First-principles data

At the PET-OMat-S (machine-learned potential) level, the (110) surface plane of tetragonal Au8 Ge1 in I4/mmm (18.5 Å thick) shows a surface energy of 0.80 J/m^2. At the r2SCAN level, the (10-10) surface plane of trigonal Al1 La2 Pd6 in P-3m1 (5.0 Å thick) shows a surface energy of 1.21 J/m^2. At the r2SCAN level, NiPd5Sn8 in P1 shows a density of states within about 0.4 eV of the Fermi energy of 0.381 states/eV per atom and a formation energy referenced to the C2/m phases of Ni3Sn4 and Pd3Sn4 of 5.086 meV per atom. At the WC level, the (100) surface plane of monoclinic Au8 Pd2 Y1 in C2/m (21.6 Å thick) (remark: doubtful: it includes the strain energy of another functional's geometry) shows a surface energy of 1.54 J/m^2. According to GAM, a neutral As-on-Mo antisite (site 1 of 2) in hexagonal As3 K2 Mo3 in P-6m2 (supercell size: 32 atoms, reference: pure elements) (remark: doubtful: it includes the strain energy of another functional's geometry) has a defect formation enthalpy ΔHf of 1.19 eV. At the PBE0 level, P incorporated on the Sb sublattice in rhombohedral Cd2 O6 Sb1 Y1 in R3 (1 in every 4 substituted) shows a calculated max. energy gap near EF of 4.077 eV and a calculated energy separation between the highest filled and lowest empty states of 4.077 eV. According to HSE06, P incorporated on the S sublattice (site 2 of 2) in monoclinic Ca5 S6 Sr1 in C2/m (1 in every 24 substituted) has a calculated max. energy gap near EF of 1.682 eV, a calculated energy separation between the highest filled and lowest empty states of 1.268 eV, a cell spin magnetic moment of 1 μB and a max. atomic spin moment ms of 0.615 μB. According to r2SCAN, tetragonal Ag2 Cu1 S4 Ti1 in I-42m has an a of 5.455 Å and a length of lattice vector c of 11.38 Å. At the HSE06 level, tetragonal In2 P1 Sb1 in I-42d shows a heat of formation of -0.26 eV atom⁻¹. According to HSE06, monoclinic C3 Ga1 Ge3 N1 in Pm has a Voigt–Reuss–Hill shear modulus of 151.2 GPa, a Hill Young's modulus EH of 360.4 GPa, a Poisson's ratio from the Hill-averaged bulk and shear moduli of 0.192, a Vickers hardness (empirical model) of 22.83 GPa, a longitudinal acoustic velocity (polycrystalline average) of 8.153 km/s and a polycrystalline shear wave velocity of 5.035 km/s. According to SevenNet-0 (machine-learned potential), monoclinic Cd1 Se3 Te2 Zn4 in C2 has an average volume per atom of 27.1 Å³ per atom. At the HSE06 level, a (100) thin film of Cl1 Eu1 O3 Ti1 (slab thickness of about 9 Å) (remark: doubtful) shows an E_vac − E_CBM of 4.18 eV. According to PET-OMat-S (machine-learned potential), the (010) surface plane of monoclinic Ga2 Pd6 Sc1 in C2/m (4.5 Å thick) has a surface energy of 1.02 J/m^2. According to HSE06, a neutral Pt-on-Se antisite (next to 2 Sn and 1 Ti) in monoclinic Pt1 Se8 Sn2 Ti1 in P2/m (supercell size: 24 atoms, reference: pure elements) (remark: doubtful: it includes the strain energy of another functional's geometry) has a defect formation enthalpy ΔHf of 0.74 eV. At the LDA level, orthorhombic As3 Mg2 Nb1 in Cmc21 (remark: doubtful: it includes the strain energy of another functional's geometry) shows a heat of formation of -0.31 eV atom⁻¹. At the r2SCAN level, Ir incorporated on the Hf sublattice in hafnon (HfSiO4) (1 in every 8 substituted) shows a cell spin magnetic moment of 1 μB and a max. atomic spin moment ms of 0.542 μB. According to LDA, a neutral vacant Mg site (next to 6 Ga, 2 In and 4 Mg) in monoclinic Ga5 In1 Mg6 in C2/m (supercell size: 24 atoms, reference: pure elements) (remark: doubtful: it includes the strain energy of another functional's geometry) has a defect formation enthalpy ΔHf of 0.61 eV. According to HSEsol, the (010) surface of NiCuAl in Cmcm (17.6 Å film) (remark: doubtful: it includes the strain energy of another functional's geometry) has a surface energy of 2.24 J/m^2. At the PET-OMat-S (machine-learned potential) level, rhombohedral Ag1 Au2 Ga1 Sc4 in R-3m (remark: without LO-TO splitting) shows an ω_max(Γ) of 204 cm^-1. According to MACE-MPA-0 (machine-learned potential), MgScPd6 in P4/mmm has an average volume per atom of 16.2 Å³ per atom. According to PBEsol, a neutral vacant Pd site in rhombohedral Ba8 P1 Pd3 in R-3m (supercell size: 24 atoms, reference: pure elements) has a defect formation enthalpy ΔHf of 1.12 eV. According to r2SCAN, a neutral vacant Se site in monoclinic In1 Na1 Se1 Te1 in Cc (calculated in a cell of 32 atoms) has a calculated max. energy gap near EF of 1.836 eV and a calculated energy separation between the highest filled and lowest empty states of 1.836 eV. According to r²SCAN+D3(BJ), Sn incorporated on the Sb sublattice (site 2 of 2) in orthorhombic As1 Sb3 Sc4 in Cmmm (1 in every 12 substituted) (remark: doubtful: it includes the strain energy of another functional's geometry) has a ΔE_sub of 1.33 eV. According to r2SCAN, orthorhombic Mg1 Pt3 in Cmmm has a density of states within about 0.4 eV of the Fermi energy of 0.634 states/eV per atom.